bilayer of GaSe-type GaInS2 (S-Ga-In-S from the bottom) on PtSe2 in AbC BccB stacking, sites lettered from the bottom, anions in capitals, strained to a common lattice | r2SCAN+rVV10 (remark: not checked against measurements) | energy relative to AbC AbbA stacking: 2.25 meV per unit cell | distance from the top atomic plane of the lower layer to the bottom atomic plane of the upper layer: 3.182 angstrom | electrostatic potential difference (vacuum above minus vacuum below): -365.8 mV | rigid-layer shear (C) mode frequency: 13.6 cm⁻¹ | interlayer breathing mode frequency in the rigid-layer approximation: 26.5 cm⁻¹ | net electron gain of the top layer from the bottom layer: -1.60 ×10¹² cm⁻²
bilayer of GaSe-type Ga2SeTe (Te-Ga-Ga-Se from the bottom) on SnSe2 with its upper layer shifted 1/6 of the cell's long diagonal from AbC CaaC stacking, sites lettered from the bottom, anions in capitals, strained to a common lattice, AbC AbbA is at 1/3 | r2SCAN+rVV10 (remark: not checked against measurements; rough, as the gap is nearly or fully closed) | energy relative to AbC AbbA stacking: 52.30 meV per unit cell | distance from the top atomic plane of the lower layer to the bottom atomic plane of the upper layer: 3.764 angstrom | electrostatic potential difference (vacuum above minus vacuum below): -134.3 mV